{"compound": "Hf₄SnC₂S", "space_group": "No. 187", "method": "DFT (r2SCAN)", "L* value": 75, "a* coordinate in CIELAB color space": 4, "yellowness (b*)": 4, "C*ab": 6}
{"compound": "Ni₃GaB", "space_group": "No. 194", "method": "DFT (r2SCAN)", "atomic volume [A^3/atom]": 10.4}
{"compound": "Fe₂CoSi", "space_group": "No. 99", "method": "DFT (r2SCAN)", "unscreened Drude ħω_p [eV]": 3.52, "minimum Drude plasma frequency over polarization directions [eV]": 0.80, "lowest-energy plasmon [eV]": 19.69, "total solar absorptance of an opaque surface [%]": 42, "T_vis of a 10 nm film [%]": 18, "width of the hyperbolic frequency range [eV]": 0.07}
{"compound": "Tl₂VBr₄F₂", "space_group": "No. 139", "method": "r2SCAN+U+rVV10 shifted to the HSE06 gap", "refractive index for 589 nm light polarised normal to the c axis": 2.34, "index of refraction for c-polarized light (589 nm)": 2.20}
{"compound": "PdInGe", "space_group": "F-43m", "method": "DFT (r2SCAN)", "L* value": 82, "a* coordinate in CIELAB color space": -2, "yellowness (b*)": -9, "C*ab": 10}
{"compound": "Tl₄InBr₇", "space_group": "No. 12", "method": "r2SCAN+rVV10", "occupation n_4p per Br atom": 5.4, "occupied Br 4p band center relative to the valence band maximum [eV]": -1.57}
{"compound": "Mg₄PtCu₂", "space_group": "No. 166", "method": "DFT (r2SCAN)", "reflectivity (450 nm) [%]": 68, "reflectivity (550 nm) [%]": 72, "reflectivity (633 nm) [%]": 72, "reflectivity (650 nm) [%]": 71}
{"compound": "La₄CoCu", "space_group": "No. 11", "method": "DFT (r2SCAN)", "C46 [GPa]": -0.5}
{"compound": "LaZn₁₁Ge", "space_group": "No. 12", "method": "DFT (r2SCAN)", "width of the hyperbolic frequency range [eV]": 0.00, "average interband ε₂ between 800 and 2500 nm": 58}
{"compound": "Sr₃CoTa₂O₉", "space_group": "No. 164", "method": "r2SCAN+U", "CBM effective mass [mₑ]": 0.84}
{"compound": "ordered Cu₂Ga₀.₅Al₀.₅", "space_group": "No. 12", "method": "DFT (r2SCAN)", "occupation n_3p per Al atom": 2.7, "mean energy of the filled aluminum 3p states measured from the Fermi level [eV]": -4.43}
{"compound": "Pt₆Cu₅Ge", "space_group": "No. 65", "method": "DFT (r2SCAN)", "L* value": 80, "a* coordinate in CIELAB color space": 2, "yellowness (b*)": 0.00, "C*ab": 2}
{"compound": "CsNaTlBr₃", "space_group": "No. 11", "method": "r2SCAN+rVV10", "atomic volume [A^3/atom]": 35.2}
{"compound": "Y₃Rh₂Au", "space_group": "No. 123", "method": "DFT (r2SCAN)", "ε2 at 0.5 eV excluding the intraband (Drude) term": 51, "ε2 at 0.75 eV excluding the intraband (Drude) term": 35, "ε2 at 1 eV excluding the intraband (Drude) term": 26, "ε2 at 1.25 eV excluding the intraband (Drude) term": 18, "ε2 at 1.5 eV excluding the intraband (Drude) term": 13, "ε2 at 2 eV excluding the intraband (Drude) term": 8.0}
{"compound": "KHgF₃", "space_group": "No. 221", "method": "DFT (r2SCAN)", "electric field gradient Vzz at K [×10²¹ V/m²]": 0.00, "electric field gradient Vzz at Hg [×10²¹ V/m²]": 0.00, "electric field gradient Vzz at F [×10²¹ V/m²]": 10.8, "F quadrupolar asymmetry parameter ηQ": 0.00}
{"compound": "PuSe", "space_group": "No. 166", "method": "hybrid DFT (HSE06)", "calculated band-gap energy [eV]": 0.00}
{"compound": "CsTlCu2I4", "space_group": "I222", "method": "r2SCAN+rVV10", "atomic volume [A^3/atom]": 39.0}
{"compound": "NaYbP₂O₇", "space_group": "No. 14", "method": "DFT (r2SCAN)", "occupation n_5d per Yb atom": 1.1, "occupied Yb 5d band center relative to the valence band maximum [eV]": -3.63, "occupation n_4f per Yb atom": 13, "occupied Yb 4f band center relative to the valence band maximum [eV]": -1.19, "occupation n_3p per P atom": 1.1, "occupied P 3p band center relative to the valence band maximum [eV]": -5.26}
{"compound": "K2Al2O(OH)6", "space_group": "Aea2", "method": "DFT (r2SCAN)", "C44 [GPa]": 14.1, "C55 [GPa]": 11.4, "C66 [GPa]": 8.6}
{"compound": "Au₂Zn₈Sn", "space_group": "No. 12", "method": "DFT (r2SCAN)", "average partial charge on gold by Bader partitioning [e]": -0.87, "average partial charge on zinc by Bader partitioning [e]": 0.17, "average partial charge on tin by Bader partitioning [e]": 0.41}
{"compound": "Ra₂CdAs₂", "space_group": "No. 36", "method": "r2SCAN+rVV10", "E_form [eV per atom]": -1.03}
{"compound": "La₅Zr₃N₈", "space_group": "No. 166", "method": "DFT (r2SCAN)", "wavelength of the dip in reflectivity [nm]": 650, "reflectivity at the dip [%]": 9}
{"compound": "LaRh₄Cu", "space_group": "No. 187", "method": "DFT (r2SCAN)", "unscreened Drude ħω_p [eV]": 4.18, "minimum Drude plasma frequency over polarization directions [eV]": 3.05, "lowest-energy plasmon [eV]": 9.92, "negative of the ratio of the real to the imaginary part of the permittivity at 633 nm": 0.32, "total solar absorptance of an opaque surface [%]": 33, "T_vis of a 10 nm film [%]": 17}
{"compound": "YBS₃O₁₂", "space_group": "No. 15", "method": "DFT (r2SCAN)", "shortest S–O distance [Å]": 1.44, "shortest B–O distance [Å]": 1.45, "shortest Y–O distance [Å]": 2.25}